Simulation summary

r2SCAN predicts that monoclinic Ta₂WV₃C₆ in C2/m, #12 has a density of states within about 0.4 eV of the Fermi level of 0.459 states/eV per atom.
r2SCAN+rVV10 gives Pb substituting for Sn in Na3Sn2F6Cl in R-3c (1 in 4) (remark: doubtful: it includes the strain energy of another functional's geometry) a substitution energy of 0.03 eV.
HSE06 gives the (112̄0) surface plane of rhombohedral Cd₃Hg₂S₂Te₃ in R3m, #160 (thickness t = 4.4 Å) an ionization potential of 5.88 eV.
r2SCAN gives the (311) surface plane of L12 MnPt₃ (thickness t = 4.7 Å) (remark: doubtful: it includes the strain energy of another functional's geometry) a surface energy of 2.14 J/m2.
r2SCAN+SOC gives triclinic LiMgRh₂Zn₂ in P1, #1 a computed band gap of 0.00 eV.
HSE12 predicts that V_In⁰ in tetragonal Nb₅In in P4/mmm, #123 (24 atoms/cell) has a density of states within about 0.4 eV of the Fermi level of 0.671 states/eV per atom.
PET-MAD-S 1.6 (machine-learned potential) gives orthorhombic Rb₂Ag₂CdHgSe₄ in C222, #21 a volume of 27.7 Å³/atom.
r2SCAN+SOC predicts that the (112̄0) surface plane of hexagonal RaO in P6₃/mmc, #194 (thickness t = 3.9 Å) (remark: doubtful: it includes the strain energy of another functional's geometry) has a surface energy of 0.31 J/m2.
HSE06 gives Se substituting for Br in CsBeBr3 in R3m (1 in 27) (remark: doubtful: it relaxed to a cell whose proportions differ from the given one's by over 8%) a substitution energy of 2.41 eV.
LDA predicts that NiAgAl2 in Fm-3m has a density of states within about 0.4 eV of the Fermi level of 0.255 states/eV per atom and an energy of mixing from NiAl and AgAl in the Pm-3m structure of 40.37 meV/atom.
PBEsol gives orthorhombic Mn₂Si₃Ge in Amm2, #38 a computed band gap of 0.00 eV.
r2SCAN predicts that orthorhombic Sb₄SeTe₅ in Imm2, #44 (remark: doubtful: it includes the strain energy of another functional's geometry) has a formation energy of 0.04 eV/atom.
HSE06 gives Cs_K⁰ in rhombohedral CsK₂Au₃Sb₂ in R3̄m, #166 (vs. pure elements, 32 atoms/cell) (remark: doubtful: it includes the strain energy of another functional's geometry) a formation energy of 0.18 eV.
BEEF-vdW gives the (010) surface plane of monoclinic MgHf₅N₆ in C2/m, #12 (thickness t = 4.7 Å) (remark: doubtful: it includes the strain energy of another functional's geometry) a surface energy of 3.29 J/m2.
HSE06+D3(BJ) gives P_Se (site 1 of 4) in 6R-TaSe₂ in R3m, #160 (1 of 16 replaced) a substitution energy of 0.92 eV.
HSE06 predicts that the (0001) surface plane of hexagonal RuIr₃ in P6₃/mmc, #194 (thickness t = 10.9 Å) has a density of states within about 0.2 eV of the Fermi level of 0.809 states/eV per atom.
evGW0@r2SCAN predicts that Cs_K⁰ in trigonal CsK₂Br₃ in P3̄m1, #164 (24 atoms/cell) has a computed widest gap near the Fermi level of 7.046 eV and a computed gap between filled and empty levels of 7.046 eV.
PBEsol gives the (112̄0) surface plane of hexagonal YbPt₂B in P6₂22, #180 (thickness t = 8.9 Å) a surface energy of 1.85 J/m2.
r2SCAN predicts that Al_Si (site 1 of 4) in monoclinic TiSi₂C₃ in Cm, #8 (1 of 16 replaced) has a lattice constant a of 16.65 Å, a lattice constant b of 3.185 Å, a lattice constant c of 5.100 Å, a mean distance from the doped site to its 4 nearest neighbours of 2.024 Å and a change in volume per atom of 0.580 %.
r2SCAN predicts that rhombohedral Cd₆ZnS₂Se₅ in R3m, #160 has a lattice constant a of 4.232 Å and a lattice constant c of 72.94 Å.
r2SCAN gives a thin (110)-oriented layer of TiRu₂Si (~15 Å thick, outermost Si replaced by Sn) a density of states within about 0.2 eV of the Fermi level of 0.342 states/eV per atom.
PBEsol predicts that the (110) surface plane of tetragonal Ti₂CrZn in P4/mmm, #123 (thickness t = 10.8 Å) has a work function of 4.49 eV.
r2SCAN+D3(BJ)-ATM gives Ta_Zr (next to 1 S and 5 Se) in monoclinic Hf₂Zr₂S₃Se₅ in Pm, #6 (1 of 4 replaced) a computed widest gap near the Fermi level of 0.430 eV and a computed gap between filled and empty levels of 0.000 eV.
HSE06 predicts that V_Ag⁰ in monoclinic Ag₂CrGaO₄ in C2/m, #12 (32 atoms/cell) has a computed widest gap near the Fermi level of 2.165 eV and a computed gap between filled and empty levels of 0.000 eV.